{"compound": "rhombohedral NdAlO3", "system": "(11-20) surface", "method": "r2SCAN", "surface energy per unit area [J m⁻²]": 1.57}